First-principles data

Formula & System & Functional & Remark & Result \\
\hline
SiCl2N(CH3)2* → SiClN(CH3)2* + Cl* step on the Si-terminated RhSi(011) slab (MnP prototype, axes b < a < c) & - & r2SCAN+rVV10//rev-vdW-DF2 & the same calculation in rev-vdW-DF2 missed its lab check & barrier height from the adsorbed reactant to the transition state 0.31 eV \\
dehydrogenation of Hacac* to acac* and H* over Ru(0001) & Hacac: acetylacetone (enol), acac: acetylacetonate & optB88-vdW//rev-vdW-DF2 & the same calculation in rev-vdW-DF2 missed its lab check & barrier height from the adsorbed reactant to the transition state 0.66 eV; transition-state energy referenced to the vapor-phase reactant -1.08 eV \\
Si2H6_ads → SiH3SiH2_ads + H_ads on silicon-terminated NiSi2(111) & - & optB88-vdW//rev-vdW-DF2 & the same calculation in rev-vdW-DF2 missed its lab check & barrier height from the adsorbed reactant to the transition state 0.60 eV; transition-state energy referenced to the vapor-phase reactant 0.16 eV \\
elementary step SiHI* → SiI* + H* at the Co/Si-terminated (100) surface of CoSi & - & r2SCAN+rVV10//rev-vdW-DF2 & the same calculation in rev-vdW-DF2 missed its lab check; a bond is so stretched that an adsorbate may be little more than its pieces; the slab's lower magnetic state isn't used & barrier height from the adsorbed reactant to the transition state 0.15 eV \\